DFT results

Q: What does r2SCAN+rVV10 on rescaled rev-vdW-DF2 geometries give for a substitutional Zr atom in the top layer of Ta(110) (remark: the same calculation in rev-vdW-DF2 missed its lab check on pure metals)?
A: The substitution energy (Zr taken from solid Zr, Ta returned to solid Ta) is -0.44 eV and the segregation energy (from the like site 4.6 Å deep, negative if this site is favored) is -1.00 eV.

Q: What does r²SCAN give for an O atom (bonded to 1 In and 3 Zn; 2.69 Å from the defect) at interstitial H (charge -1; as a hydroxyl; nearest metals Zn at 2.4 Å, Zn at 2.4 Å, Zn at 2.4 Å, Zn at 2.4 Å and In at 2.5 Å) in amorphous ternary oxide containing indium and zinc in a mole ratio of 1 to 2 (remark: such values missed their lab check; a learned potential made the glass; it may ionize in a larger cell; metals trap two of the electrons, and in HSE06 such forms are almost never as stable as charge +1; the sign means little, as η is near 1)?
A: The quadrupole coupling C_Q of ¹⁷O is -2.57 MHz and the field-gradient asymmetry η is 0.90.

Task: estimate the RPBE//r2SCAN+rVV10 result for the reaction O-H* + SnCl4 → O-SnCl3* + HCl (first ligand exchange) on α-cristobalite SiO2(101) with 4.9 single silanols per nm² (1.63 nm² cell) (remark: not checked against measurements).
Answer: adsorption energy before reaction (negative if bound) 0.22 eV, reaction energy (from the separated reactants to the separated products) 0.68 eV, reaction energy (from the separated reactants to the separated products, at the best site found) 0.91 eV, reaction energy (from the separated reactants to the adsorbed products, before desorption) 0.79 eV and desorption energy of the gaseous product -0.11 eV

Q: What does HSE06-D3(BJ)//r2SCAN+rVV10 give for the reaction Mg* + 2 Cl* + CH3COOH(g) → Mg vacancy + MgCl(CH3COO)(g) + HCl(g) at a top Mg atom (originally bonded to 5 Cl) on MgCl₂ surface with (10-14) orientation (1.56 nm^2 surface supercell) (remark: r2SCAN+rVV10 missed its lab check on which materials etch)?
A: The overall reaction energy per atom removed is 3.25 eV.

Task: estimate the rev-vdW-DF2 result for an ordered monolayer of the alkyne C10H18 (Si-H* + R-C≡CH → Si-CH=CHR*, R = octyl) on H-capped Si(110) (every first-layer Si bearing a single H) (grafting density 3.19 molecules/nm², 2 per simulation cell) (remark: not checked against measurements).
Answer: reaction energy per molecule (from the uncoated surface and the gas, negative if favourable) -2.63 eV and reaction energy per area (from the uncoated surface and the gas, negative if favourable) -8.4 eV/nm²

Q: What does HSE06 ΔSCF on r2SCAN+rVV10 geometries give for a C atom (in C4H13N2Si; bonded to 3 H and N; one of 4 alike) of the adsorbed product of the step O-H* + SiH(NMe2)3 → O-SiH(NMe2)2* + HNMe2 on hydroxylated cubic bixbyite In₂O₃(111) (3.4 bridging OH/nm²) (adsorption density 0.56 nm⁻²) (remark: not checked against measurements; the product may have lower forms)?
A: The core-level C 1s binding-energy shift (relative to C bonded to 3 H and N in gaseous SiH(NMe2)3) is -0.97 eV.

Q: What does r2SCAN+rVV10 give for perovskite BaTiO3 with 1 In for Ti and 1 interstitial H in 8 formula units (lowest arrangement found, stress-free, space group P1, pseudocubic axes a ≤ b ≤ c) (remark: this method missed its lab check; the cell is polar, so this may be a frozen ferroelectric's response)?
A: The soft-mode frequency along a is 136 cm-1, the soft-mode frequency along b is 214 cm-1, the soft-mode frequency along c is 166 cm-1, the soft-mode share of the ionic permittivity along a is 0.23, the soft-mode share of the ionic permittivity along b is 0.10 and the soft-mode share of the ionic permittivity along c is 0.22.

Task: estimate the ωB97M-V/SMD//B3LYP-D4 result for the aqueous cleavage of the Si-H bond of SiH₃-H by OH⁻ with N(CH₃)₄⁺ (3 additional explicit water molecules, 1 M preassociated etchant, associative pathway) (remark: this method missed its lab check; in ωB97M-V/SMD it lies below a neighboring minimum, so is no barrier from that side).
Answer: Gibbs energy of the third transition state relative to the separated reactants (H transfer, 25 °C) 30.8 kJ/mol

Task: estimate the r2SCAN+rVV10 result for an unsupported (111) nanosheet comprising 6 cationic layers of m-HfO₂ (P21/c) (no surface passivation, Al incorporated on Hf sites of the uppermost cation layer, 2 per 49 Å² cell along with 1 oxygen vacancy) (remark: this method missed its lab check).
Answer: segregation energy from the film's middle (negative if favorable) -1.002 eV per Al

Task: estimate the RPBE//r2SCAN+rVV10 result for the reaction Cu(acac)2 → Cu(acac)* + acac* (dissociative adsorption) on uncovered Rh(111) surface (periodic surface cell, 0.99 nm²) (remark: r2SCAN+rVV10 missed its lab check on barriers; a higher saddle may lie on the way; crowded by its periodic images; its electronic state is in doubt; r2SCAN+rVV10's magnetism here may be an artefact; the saddle covers only a later part of the step; the saddle covers only part of the step).
Answer: reverse barrier 0.62 eV

Task: estimate the HSE06 ΔSCF on r2SCAN geometries result for a complex of a titanium atom occupying a hafnium lattice site and a calcium atom occupying a hafnium lattice site in baddeleyite-type HfO₂ (charge -2, atom: O with 1 Ti at 1.78 Å, 1 Hf at 2.13 Å and 1 Ca at 2.28 Å, 1.8 Å from the defect) (remark: such values missed their lab check).
Answer: core-level O 1s binding-energy shift (relative to the same site in the perfect crystal) -0.51 eV and core-level O 1s binding-energy shift (relative to the mean over O's sites in the perfect crystal) -0.77 eV

Task: estimate the LDA result for layered hexagonal Al₀.₇₅Sc₀.₂₅N alloyed with Mg and Hf (2.08% and 2.08% of the cation sublattice, respectively), flat layers imposed (stress-free, Al₃₄Sc₁₂HfMgN₄₈ SQS supercell, one configuration) (remark: not checked against measurements).
Answer: lattice constant a 3.387 Å and lattice constant c 4.224 Å

Task: estimate the r²SCAN result for AlN [F-43m, #216] (tensile loading in the [100] direction, uniaxial stress state) (remark: past the first instability in r2SCAN).
Answer: volume change (at 37.5% tensile strain) 26.4 %, volume change (at 40% tensile strain) 29.2 %, volume change (at 42.5% tensile strain) 32.0 %, volume change (at 45% tensile strain) 34.8 %, volume change (at 47.5% tensile strain) 37.6 % and volume change (at 50% tensile strain) 40.4 %

Task: estimate the PBE0-D3(BJ)/SMD//B3LYP-D4 result for the aqueous cleavage of the Si-O bond of SiF-O at a corner of the prism Si6O9, on the edge between its two triangles, whose other corners bear H (a cluster model of SiO2) by OH⁻ (plus 3 explicit H2O, etchant conc. 1 M, proceeding associatively) (remark: this method missed its lab check).
Answer: Gibbs energy barrier at 25 °C (largest rise from the reactants or any minimum reached first) 50.2 kJ/mol and log10 of the Eyring rate per bond in s⁻¹ (25 °C, 1 mol/L of etchant) 4.0

Q: What does rev-vdW-DF2//r2SCAN+rVV10 give for the reaction O-Ti(OEt)3* + H2O → O-Ti(OH)(OEt)2* + EtOH (co-reactant's ligand exchange; following O-H* + Ti(OEt)4 → O-Ti(OEt)3* + EtOH; the grafted Ti is bonded to one O and one OH of the surface) on hydroxylated anatase TiO₂(001), OH_t density = 4.7 nm⁻² (t = terminal) (periodic surface cell, 1.28 nm²) (remark: not checked against measurements)?
A: The adsorption energy before reaction (negative if bound) is -0.46 eV, the reaction energy (from the separated reactants to the separated products) is 0.28 eV, the reaction energy (from the separated reactants to the adsorbed products, before desorption) is -0.52 eV and the desorption energy of the gaseous product is 0.80 eV.

Q: What does DD-RSH-CAM give for a cadmium atom occupying an aluminum lattice site in normal spinel MgAl₂O₄?
A: The distance from the Cd atom to its nearest neighbour, O (charge +1) is 2.10 Å, the displacement of the Cd atom from the lattice site (charge +1) is 0.00 Å, the distance from the Cd atom to its nearest neighbour, O (charge 0) is 2.11 Å, the displacement of the Cd atom from the lattice site (charge 0) is 0.00 Å, the distance from the Cd atom to its nearest neighbour, O (charge -1) is 2.19 Å and the displacement of the Cd atom from the lattice site (charge -1) is 0.00 Å.